Simulation summary

GeS₂, two-dimensional crystal, ε_biax = +1.6% in plane; PBE; CBM depth below vacuum 4.56 eV
VOBrI, two-dimensional crystal, with the lattice vectors of NbOBrI; PBEsol; CBM depth below vacuum 4.68 eV
SnSe, sheet, on the lattice of GeSe; PBE; CBM depth below vacuum 3.31 eV
SnP₂S₆, two-dimensional crystal, ε_biax = +4% in plane; PBE; CBM depth below vacuum 5.29 eV
HfSn₂SSe₅, two-dimensional crystal, ε_biax = +1.5% in plane; r2SCAN; CBM depth below vacuum 5.64 eV
BAs, two-dimensional crystal; r2SCAN; CBM depth below vacuum 4.12 eV
CuInP₂Se₆, two-dimensional crystal, +2% uniaxial strain along the shortest lattice vector; r2SCAN; CBM depth below vacuum 4.36 eV
ScBCO, sheet; r2SCAN (remark: doubtful); CBM depth below vacuum 3.96 eV
HfSe₂, two-dimensional crystal, ε_biax = +2% in plane; PBEsol; CBM depth below vacuum 4.96 eV
GaSe, two-dimensional crystal; HSE06; CBM depth below vacuum 3.66 eV
In₆Se₅S, two-dimensional crystal, ε_biax = -1% in plane; MS2; CBM depth below vacuum 4.14 eV
In₆TeSSe₄, two-dimensional crystal; LDA (remark: doubtful); CBM depth below vacuum 4.47 eV
GeSSe, two-dimensional crystal; PBE+D3(BJ) (remark: doubtful); CBM depth below vacuum 5.85 eV
PtPdSe₂S₂, two-dimensional crystal, +1% uniaxial strain along the shortest lattice vector; r2SCAN (remark: doubtful); CBM depth below vacuum 4.50 eV
ordered GaTe₀.₅Se₀.₅, two-dimensional crystal, +2% uniaxial strain along the shortest lattice vector; vdW-DF-cx (remark: doubtful); CBM depth below vacuum 4.22 eV
CrOCl, two-dimensional crystal, ε_biax = +0.8% in plane; revPBE; CBM depth below vacuum 4.69 eV
HgGeSe₂, two-dimensional crystal; PBEsol (remark: doubtful); CBM depth below vacuum 5.38 eV
SnO, two-dimensional crystal, uniaxial ΔL/L_0 = +2% along the in-plane direction orthogonal to a shortest lattice vector; HSE06@PBE; CBM depth below vacuum 2.72 eV
ordered In₀.₅Ga₀.₅S, two-dimensional crystal; r2SCAN (remark: doubtful); CBM depth below vacuum 4.06 eV
ordered W₀.₅Mo₀.₅O₃, two-dimensional crystal; PBEsol (remark: doubtful); CBM depth below vacuum 7.69 eV
HfSSe, two-dimensional crystal; r2SCAN (remark: doubtful); CBM depth below vacuum 4.96 eV
ZrSSe, two-dimensional crystal, with the lattice vectors of PtSSe; HSE06@PBE; CBM depth below vacuum 4.81 eV
GaS, two-dimensional crystal, with the lattice vectors of GaSe; r2SCAN+D3(BJ); CBM depth below vacuum 4.29 eV
Sb2Se2Te, sheet, +0.8% biaxial strain in its plane; LDA (remark: doubtful); CBM depth below vacuum 5.08 eV
GeSb2SeTe3, sheet, -1.2% biaxial strain in its plane; HSE06 (remark: doubtful); CBM depth below vacuum 4.41 eV
Zn₂PI, two-dimensional crystal, with the lattice vectors of Zn₂PBr; PBE+D3(BJ) (remark: doubtful); CBM depth below vacuum 2.57 eV
Bi₃SbTe₆, two-dimensional crystal, +0.5% uniaxial strain along the shortest lattice vector; HSE06@PBE; CBM depth below vacuum 4.30 eV
PbBi₂Te₄, two-dimensional crystal; PBEsol; CBM depth below vacuum 4.55 eV
ordered InSe₀.₅S₀.₅, two-dimensional crystal; PBE (remark: doubtful); CBM depth below vacuum 4.59 eV
Sb4S3SeTe2, sheet; r2SCAN (remark: doubtful); CBM depth below vacuum 4.40 eV
W3MoS8, sheet, -2% uniaxial strain in its plane, at right angles to a shortest lattice vector; HSE06@PBE; CBM depth below vacuum 3.49 eV
Sb₂SeTe₂, two-dimensional crystal, +1% uniaxial strain along the shortest lattice vector; PBEsol (remark: doubtful); CBM depth below vacuum 4.73 eV